[r²SCAN] SrAgAl6 [P4/mmm], (001) surface, ending in half a plane of Sr over Al: tensile surface stress τ averaged over in-plane directions = 1.9 N/m
[r²SCAN] SrIrIn₅(101) [P4/mmm], terminated by a half layer of Sr, with In beneath: tensile surface stress τ averaged over in-plane directions = 1.3 N/m
[r²SCAN] BaNd₂CoS₅(102) [I4/mcm], Nd-terminated, with S beneath (remark: 4f levels left out): tensile surface stress τ averaged over in-plane directions = 0.3 N/m
[r²SCAN] TiFe(111) [Pm-3m], terminated by a half layer of Fe, with Ti beneath: tensile surface stress τ averaged over in-plane directions = 3.0 N/m